Calculated properties

Task: estimate the HSE06 on r2SCAN geometries result for an O atom (bonded to 1 In and 2 Ga; 2.84 Å from the defect) at an O vacancy with one H 2.2 Å away (charge -1; as H on metal; the missing O was bonded to 1 In, 1 Ga and 2 Zn; the metals nearest to the vacant site are Zn at 1.4 Å, Ga at 1.5 Å, Zn at 2.0 Å, In at 2.4 Å and Zn at 3.4 Å) in In-Ga-Zn oxide (amorphous, 4:2:3 metal atomic ratio) (remark: such values missed their lab check; a learned potential made the glass; it may ionize in a larger cell; metals trap two of the electrons, and in HSE06 such forms are almost never as stable as charge +1).
Answer: ¹⁷O quadrupole coupling C_Q (eQV_zz/h) 5.50 MHz

Task: estimate the binary-encounter-Bethe (BEB) theory on G0W0 levels//ωB97X-D3(BJ) result for gaseous GeCl3(NC4H8) (name: trichloro(pyrrolidino)germane) (remark: not checked against measurements).
Answer: electron-impact TICS at 70 eV 25.9 Å², electron-impact TICS at 100 eV 25.0 Å², electron-impact TICS at 200 eV 19.4 Å², electron-impact TICS at 500 eV 11.2 Å² and electron-impact TICS at 1000 eV 6.74 Å²

Task: estimate the binary-encounter-Bethe (BEB) theory on G0W0 levels//ωB97X-D3(BJ) result for gaseous Ta(NtBu)(NH2)2 (name: diamido(tert-butylimido)tantalum) (remark: not checked against measurements).
Answer: Maxwellian electron-impact ionization rate coefficient at Te = 2 eV 1.4e-15 m³/s, Maxwellian electron-impact ionization rate coefficient at Te = 3 eV 8.6e-15 m³/s, Maxwellian electron-impact ionization rate coefficient at Te = 5 eV 4.5e-14 m³/s and Maxwellian electron-impact ionization rate coefficient at Te = 10 eV 2e-13 m³/s

Task: estimate the G0W0@ωB97X-D3(BJ)//ωB97X-D3(BJ) result for gaseous Ge(dmae)2 (name: bis(2-dimethylaminoethoxo)germanium).
Answer: ionisation energy of occupied level 19, counted from the highest, degenerate levels grouped 19.0 eV

Task: estimate the r2SCAN + T-matrix and Boltzmann transport result for a Fe interstitial defect in α-Al2O3 (1 × 10²⁰ cm⁻³ defects in the +3 charge state, 1 unpaired electron each, at 300 K in the relaxation time approximation, excluding scattering by free carriers) (remark: this method missed its lab check on dopants that give free carriers; the defect's scattering is probably a little low; leaves out scattering by the defect's spin or reorientation).
Answer: frequency up to which the spectral thermal conductivity integrates to 50% of κ_lat 3.9 THz and MFP at the 50% point of the phonon thermal conductivity accumulation function 67 nm

Task: estimate the r²SCAN result for a defect pair of interstitial O and Mo replacing In in bixbyite In2O3 (space group Ia-3) (charge +1, C1 symmetry, local vibrational mode: the 2nd highest of 6) (remark: its lab check passed, but had no case like this).
Answer: isotopic shift in harmonic frequency when the defect's ¹⁶O is replaced by ¹⁸O -7.6 cm-1 and ν_harm(¹⁸O) − ν_harm(¹⁶O) for substitution of one oxygen atom 2.40 Å from the O of the defect -16.9 cm-1

Q: What does HSE06 on r2SCAN geometries give for a Zn atom (bonded to 4 O; 2.46 Å from the defect) at interstitial H (charge -1; as a hydroxyl; nearest metals Zn at 2.4 Å, Zn at 2.5 Å, Zn at 2.6 Å, Zn at 2.7 Å and In at 2.8 Å) in In-Ga-Zn oxide (amorphous, 1:1:2 metal atomic ratio) (remark: such values missed their lab check; a learned potential made the glass; it may ionize in a larger cell; metals trap two of the electrons, and in HSE06 such forms are almost never as stable as charge +1)?
A: The nuclear quadrupole coupling constant C_Q of ⁶⁷Zn is -26.6 MHz.

Task: estimate the RPBE//rev-vdW-DF2 result for the reaction Cu(hfac)(vtms)* → Cu(CF3C(O)CC(CF3)O)(vtms)* + H* on Al-terminated θ-CuAl2(001) precovered with 21.9 Cu per nm² (1.83 nm² cell, hfac: hexafluoroacetylacetonate, vtms: vinyltrimethylsilane, SiC5H12) (remark: the surface itself rearranges; counts from the reactant's rearranged layer; the top may be too high, as its layer is in a higher form than the reactant's; the layer is metastable).
Answer: Ea,app (from the gas-phase reactant) 1.99 eV

Task: estimate the PBEsol ΔSCF on r2SCAN+rVV10 geometries result for a C atom (in C6H18N3Zr; bonded to 3 H and N; one of 6 alike) of the adsorbed product of the step Zr(NMe2)4 → Zr(NMe2)3* + NMe2* on clean wz-ZnO(10-10) surface (adsorbate coverage of 0.75 per nm²) (remark: its lab check passed, but had no case like this; the product may have lower forms).
Answer: binding energy Eb of the carbon 1s level with respect to the vacuum level of the surface without adsorbates (calibrated to one measured line) 291.19 eV

Task: estimate the r²SCAN result for a Ga atom (bonded to 4 O; to 5 O without the defect; 3.76 Å from the defect) at an O vacancy holding two H (charge 0; as two H on metals; the missing O was bonded to 3 Ga; nearest metals Ga at 1.7 Å, Ga at 1.9 Å, Ga at 2.0 Å, Ga at 3.2 Å and Zn at 3.2 Å) in amorphous Ga-Zn oxide (Ga:Zn = 5:1) (remark: such values missed their lab check; a learned potential made the glass; includes a lasting rearrangement of the glass).
Answer: ⁷¹Ga QCC (C_Q) 13.1 MHz and quadrupolar asymmetry parameter ηQ 0.74

Q: What does ωB97M-V/SMD//B3LYP-D4 give for the Ge(GeH3)2(OH)-GeH3/H2O etch reaction (germanium cluster model, Ge-Ge bond breaking, H3PO4-assisted, aqueous) (extra explicit H2O: 3, etchant: 1 mol/L, pathway: direct, no adduct) (remark: this method missed its lab check; in ωB97M-V/SMD it lies below a neighboring minimum, so is no barrier from that side)?
A: The Gibbs free energy of TS2 (3 H transfers) relative to the separated reactants at 25 °C is 139.2 kJ mol⁻¹.

Task: estimate the r2SCAN+rVV10 on rev-vdW-DF2 geometries result for an ordered monolayer of the amine C4H11N (R-NH2 → RNH2*, R = butyl) on unpassivated (110) face of rutile-structured TiO2 (areal density 2.61 nm⁻², 1-molecule supercell) (remark: not checked against measurements; sensitive to the slab's thickness).
Answer: energy change per molecule on reaction of the gas with the uncoated surface (negative if energy is released) -1.79 eV

Task: estimate the r2SCAN+rVV10 result for the reaction O-H* + AlH3(NEtMe2) → O-AlH2(NEtMe2)* + H2 (first ligand exchange) on α-cristobalite SiO2(101) with 4.9 single silanols per nm² (1.63 nm² cell) (remark: so low a frequency is only rough).
Answer: lower limit for the imaginary reaction-coordinate frequency of the activated complex 96 cm-1

Task: estimate the HSE result for a defect pair of Li replacing Ga and Fe replacing Ga in β-Ga2O3 (space group C2/m) (charge +1, spin 3, on the Ga site with 4 O at a mean 1.84 Å and the Ga site with 6 O at a mean 2.00 Å, about C1 symmetry, nucleus: O with 2 Ga at 1.90 to 2.02 Å and 1 Li at 1.95 Å, 4.61 Å from the atom with the most spin).
Answer: p-projected spin magnetization within the atom's PAW sphere 0.674 electrons

Task: estimate the HISS result for V_Ga close to the coherent Al0.5Ga0.5N/GaN(0001) heterointerface, Al0.5Ga0.5N strained to GaN (1.6 Å into the Al0.5Ga0.5N from interface 1, the Ga face, (0001), of GaN against Al0.5Ga0.5N, at a site bonded to 4 N, Fermi level at the VBM of GaN, against α-Ga) (remark: one site in one model; a broken-symmetry spin state; a hybrid's energy for a metal is a doubtful reference; not checked against measurements).
Answer: E_f (q = +1) 6.67 eV

Q: What does r²SCAN give for the Σ9 (221)[1-10] STGB in fcc Ag (elongated perpendicular to the interface at 0 K, in-plane lattice constrained, 80-site bicrystal, least width 5.8 Å, interfaces separated by 14 Å, 450 eV cutoff) (remark: not checked against measurements; a rearranged structure's, as it gave way in part first, so it may depend much on the loading steps; usually a few % past an instability)?
A: The highest normal stress reached in ideal tensile deformation is 8.8 GPa.

Q: What does PBE0-D3(BJ)/SMD//B3LYP-D4 give for the aqueous cleavage of the Si-N bond of Si(OH)3-NHSiH3 (a cluster model of silicon nitride) by HF2⁻ (no further explicit waters, etchant at 1 mol/L, associative path) (remark: this method missed its lab check; with so few waters the separated reactants lie too high, so the etchant seems too reactive)?
A: The relative Gibbs energy of the post-reaction complex (25 °C, separated reactants as zero) is -35.7 kJ mol⁻¹.

Task: estimate the r2SCAN+rVV10 on rev-vdW-DF2 geometries result for an ordered monolayer of the carboxylic acid C7H5F9O2 (R-COOH → RCOO* + ½ H2, R = 1H,1H,2H,2H-perfluorohexyl) on pristine Au(111) (areal density 2.75 nm⁻², 1-molecule supercell) (remark: this kind of calculation missed its lab check; such changes were mostly too negative; without the herringbone reconstruction).
Answer: work function difference (coated minus uncoated) 0.18 eV

Task: estimate the r2SCAN+rVV10 result for a short-circuited W(110)/Hf0.5Zr0.5O2(001)/W(110) capacitor with a polar Pca2_1 film (8 cation planes, ordered alloy film, bcc W strained in-plane to the film, monodomain with abrupt interfaces, P from cubic fluorite, up-polarized (bottom to top), one interstitial H between planes 1 and 2 of cations from the bottom, density one per 79 Å², neutral cell, planes numbered from the interface P points away from) (remark: not checked against measurements).
Answer: ΔE_band relative to EF at cation plane no. 1 (defective − defect-free) -0.14 eV, ΔE_band relative to EF at cation plane no. 2 (defective − defect-free) -0.22 eV, ΔE_band relative to EF at cation plane no. 3 (defective − defect-free) -0.21 eV, ΔE_band relative to EF at cation plane no. 4 (defective − defect-free) -0.16 eV, ΔE_band relative to EF at cation plane no. 5 (defective − defect-free) -0.12 eV and ΔE_band relative to EF at cation plane no. 6 (defective − defect-free) -0.08 eV

Task: estimate the PBEsol on r2SCAN+rVV10 geometries result for a polar o-phase (Pca21) HfO2 (100) film with 6 layers of metal ions and vacuum on both sides (c-axis polarization, clean 1×2 cell, 1 substitutional Ta on Hf and 1 substitutional N on O per 51 Å² cell, dopants in the surface layer of cations) (remark: the same calculation in r2SCAN+rVV10 missed its lab check; the doped film is only metastable with the dopants in the middle).
Answer: segregation energy from the film center, negative if favorable -0.704 eV per Ta

Task: estimate the optB88-vdW//rev-vdW-DF2 result for bond scission in SiICH3* yielding SiCH3* + I* on Si-terminated HfSi(210) (axes chosen so that b < c < a) (remark: the same calculation in rev-vdW-DF2 missed its lab check; the top lies below the separated reactants or products).
Answer: energy barrier for the surface reaction from the adsorbed initial state 0.17 eV

Q: What does RPBE on r2SCAN geometries give for vacancy-assisted Ti migration in Ta2C (space group P-3m1) (substituting for Ta, as a complex with a vacant Ta site) (remark: not checked against measurements)?
A: The binding energy of the solute–vacancy pair (positive values mean binding) is 0.13 eV.

Q: What does ωB97M-V//r2SCAN+rVV10 give for the reaction Sn* + 4 F* + 3 SiBr4(g) → Sn vacancy + SnFBr3(g) + 3 SiFBr3(g) at a top Sn atom (originally bonded to 6 F) on SnF4(001) (1.65 nm² cell) (remark: r2SCAN+rVV10 missed its lab check on which materials etch)?
A: The overall reaction energy per atom removed is 0.96 eV.

Task: estimate the GGA-PBEsol result for tetragonal (P42/nmc) Hf0.5Zr0.5O2 with Sr on 3.12% of the cation sites and compensating vacancies on 1.56% of the O sites (clamped to the polar phase's (001) plane at -2% biaxial strain, in its own lowest orientation, one quasi-random Zr16Hf15SrO63 cell) (remark: the same calculation in r2SCAN+rVV10 missed its lab check).
Answer: film energy relative to the polar orthorhombic phase (Pca2_1) film 30.9 meV per formula unit